Computed values

Within HSE06, low-density a-InGaZnO4 containing one V_O, ρ = 5.24 g cm⁻³ (structure 4, 168 atoms per cell) (remark: a learned potential made the glass; not checked against measurements; the RPA puts such levels lower in energy) is found to have an E_CBM − ε(+2/0), each charge state in its own ground-state site of -0.16 eV. Within HISS, O interstitial in amorphous In-Ga-Zn-O (In:Ga:Zn = 3:2:1) (at a site where it relaxes in charge state 0 to a peroxide ion, with O–In bonds of 2.12 and 2.18 Å on one O and 2.19 and 2.25 Å on the other) (remark: a learned potential made the glass; not checked against measurements, and a related check on crystals missed; one site in one model) is found to have a (0/2-) thermodynamic transition level below the conduction band edge of 1.04 eV and a (0/2-) thermodynamic transition level above the valence band edge of 2.28 eV. substitutional F at the O site in a-InGaZnO with In:Ga:Zn = 4:1:1 (O site with Zn–O = 1.96 Å and In–O = 2.09, 2.14, 2.20 Å before defect formation) was studied in DD-PBE0 (remark: a learned potential made the glass; not checked against measurements; one site in one model), where its (+/-) thermodynamic transition level below the conduction band edge equals -1.14 eV.